{"compound": "Cu", "space_group": "Fm3̄m, #225", "system": "Al-Co complex formed by replacing two Cu atoms with one Al and one Co, cell with 108 lattice sites, actual separation 4.38 Å, nominal site separation 4.37 Å, 2 mutual host neighbours", "method": "DFT (r2SCAN)", "shortest Co-Cu distance [Å]": 2.53, "displacement of Co off the lattice site [Å]": 0.01}